Simulation summary

HSE06, as a correction to r²SCAN+rVV10 predicts that monoclinic Y₂Br₃(201̄) [C2/m] has an ionisation potential at the HSE06 level of 3.96 eV and a HSE06 electron affinity of 2.78 eV.

HSE06, as a correction to r²SCAN+rVV10 predicts that defect chalcopyrite HgGa₂Se₄(102) (atoms: as cut, against: GaAs) has an ionisation potential at the HSE06 level of 5.94 eV and a HSE06 electron affinity of 4.17 eV.

HSE06, as a correction to r²SCAN+rVV10 predicts that the (0001) surface of HgAl2S2 [R-3m] has an ionisation potential at the HSE06 level of 5.37 eV and an E_vac − E_CBM (HSE06, most stable face) of 4.28 eV.

HSE06, as a correction to r²SCAN+rVV10 predicts that the (001) surface of PbSeO3 [P21/m] has an ionisation potential at the HSE06 level of 6.07 eV and a HSE06 electron affinity of 2.04 eV.

HSE06, as a correction to r²SCAN+rVV10 predicts that the (001) surface of CdZnSb2 [P212121] (remark: about 0.3 eV less on a face of like energy) has an ionisation potential at the HSE06 level of 4.41 eV and a HSE06 electron affinity of 3.94 eV.

HSE06, as a correction to r²SCAN+rVV10 predicts that monoclinic Ga₂Ge₂O₇(100) [P2₁/c] has an ionisation potential at the HSE06 level of 9.85 eV and a HSE06 electron affinity of 5.32 eV.

HSE06, as a correction to r²SCAN+rVV10 predicts that layered hexagonal MgMoN₂(112̄0) has an ionisation potential at the HSE06 level of 3.40 eV and a HSE06 electron affinity of 2.14 eV.

HSE06, as a correction to r²SCAN+rVV10 gives the (100) surface of tetragonal NaTaO3 [P4/mbm] (remark: about 0.3 eV less on a face of like energy; a learned potential puts a cut that couldn't be used 0.14 J/m² lower) an ionisation potential at the HSE06 level of 7.72 eV and a HSE06 electron affinity of 3.91 eV.

HSE06, as a correction to r²SCAN predicts that monoclinic Ga₄TiO₈(010) [C2/m] (against: SiC) has an ionisation potential at the HSE06 level of 7.97 eV and a HSE06 electron affinity of 3.71 eV.

HSE06, as a correction to r²SCAN+rVV10 gives monoclinic Sr₃Ga₂O₆(001) [P2₁] an ionisation potential at the HSE06 level of 6.04 eV and an E_vac − E_CBM (HSE06, most stable face) of 1.66 eV.

HSE06, as a correction to r²SCAN+rVV10 predicts that trigonal Ca₂VO₃(101̄2) [P3̄m1] has an ionisation potential at the HSE06 level of 2.30 eV and a HSE06 electron affinity of -0.73 eV.

HSE06, as a correction to r²SCAN+rVV10 gives tetragonal CuIn₂AsTe₂(001) [I4̄m2] an ionisation potential at the HSE06 level of 5.07 eV and a HSE06 electron affinity of 4.45 eV.